Calculated properties

Compound & Space group & Method & Remark & ΔE$_{mix}$ vs. R$\bar{3}$m CaNi$_4$O$_8$ and R$\bar{3}$m CaNi$_4$S$_8$ [meV per atom] \\
\hline
CaNi$_4$O$_4$S$_4$ & C2/m, No. 12 & HSE03 & doubtful: the cell and its end members may not have kept one structure & 32.21 \\